Simulation summary

1. OH-terminated amorphous Al2O3 (7.2 OH nm⁻²), tetrakis(dimethylamido)hafnium adsorbed on a full inhibitor layer of acetic acid (bound by AcOH + OH* → C2H3O2* + H2O; 5.4 per nm²), 1.11 nm² cell, gas at 10 Pa: transition-state theory on ωB97M-V//r²SCAN+rVV10 (remark: not checked against measurements; one patch of a glass that a learned potential made; the reference layer relaxed to a lower form; the slab has a lower form; with estimated vibrations) log₁₀ of the equilibrium fractional surface coverage of the undissociated molecule at 250 °C, reactions excluded -8.3
2. clean Ru(0001) surface, tricarbonyl(2,3-dimethylbutadiene)ruthenium adsorbed on a full inhibitor layer of pyridine (bound by pyridine → pyridine*; 2.5 per nm²), less one molecule per cell,, 1.57 nm² cell, gas at 10 Pa: transition-state theory on optB88-vdW//r²SCAN+rVV10 (remark: not checked against measurements; with estimated vibrations) log₁₀ of the equilibrium fractional surface coverage of the undissociated molecule at 250 °C, reactions excluded 0.0
3. OH-terminated amorphous SiO2 (4.1 OH nm⁻²), tris(acetylacetonato)ruthenium adsorbed on a full inhibitor layer of acetic acid (bound by AcOH + OH* → C2H3O2* + H2O; 3.4 per nm²), 1.45 nm² cell, gas at 10 Pa: transition-state theory on r²SCAN+rVV10 (remark: not checked against measurements; crowded by its periodic images; one patch of a glass that a learned potential made; the slab has a lower form; with estimated vibrations) log₁₀ of the equilibrium fractional surface coverage of the undissociated molecule at 250 °C, reactions excluded -4.0
4. clean W(110) surface, HfCl4 adsorbed on a full inhibitor layer of 1,2-ethanedithiol (bound by ethanedithiol → C2H4* + 2 S* + H2; 2.0 per nm²), less one molecule per cell,, 1.48 nm² cell, gas at 10 Pa: transition-state theory on rev-vdW-DF2//r²SCAN+rVV10 (remark: not checked against measurements; with estimated vibrations) log₁₀ of the equilibrium fractional surface coverage of the undissociated molecule at 250 °C, reactions excluded 0.0
5. NH2/NH-terminated amorphous Si3N4 (4.3 NH2/nm², 4.3 NH/nm²), MoOF4 adsorbed on a full inhibitor layer of acetic acid (bound by AcOH + NH2* → C2H3O2* + NH3; 4.3 per nm²), 1.16 nm² cell, gas at 10 Pa: transition-state theory on HSE06-D3(BJ)//r²SCAN+rVV10 (remark: not checked against measurements; one patch of a glass that a learned potential made; the slab has a lower form; with estimated vibrations) log₁₀ of the equilibrium fractional surface coverage of the undissociated molecule at 400 °C, reactions excluded -3.4
6. bare TiN(100), tricarbonyl(2,3-dimethylbutadiene)ruthenium adsorbed on a full inhibitor layer of ethanol (bound by EtOH → C2H5O* + ½ H2; 6.7 per nm²), 1.78 nm² cell, gas at 10 Pa: transition-state theory on optB88-vdW//r²SCAN+rVV10 (remark: not checked against measurements; with estimated vibrations) log₁₀ of the equilibrium fractional surface coverage of the undissociated molecule at 250 °C, reactions excluded -9.7
7. clean Cu(111) surface, HfCl4 adsorbed on a full inhibitor layer of butyl(dimethylamino)dimethylsilane (bound by SiMe2(nBu)(NMe2) → SiC8H20N* + ½ H2; 1.3 per nm²), 1.48 nm² cell, gas at 10 Pa: transition-state theory on rev-vdW-DF2//r²SCAN+rVV10 (remark: not checked against measurements; it binds more strongly between the inhibitors; rates may be too high at low temperature; with estimated vibrations) log₁₀ of the equilibrium fractional surface coverage of the undissociated molecule at 250 °C, reactions excluded -8.6
8. amorphous HfO2 with 6.7 OH per nm², acetic acid adsorbed, 1.19 nm² cell, gas at 10 Pa: transition-state theory on r²SCAN+rVV10 (remark: not checked against measurements; one patch of a glass that a learned potential made) log₁₀ of the equilibrium fractional surface coverage of the undissociated molecule at 250 °C, reactions excluded -1.0
9. bare Mo(110), bis(acetylacetonato)dioxomolybdenum adsorbed on a full inhibitor layer of acetylacetone (enol) (bound by Hacac → C5H7O2* + ½ H2; 3.3 per nm²), less one molecule per cell,, 1.54 nm² cell, gas at 10 Pa: transition-state theory on optB88-vdW//r²SCAN+rVV10 (remark: not checked against measurements; the inhibitors move aside, over an unknown barrier; with estimated vibrations) log₁₀ of the equilibrium fractional surface coverage of the undissociated molecule at 250 °C, reactions excluded 0.0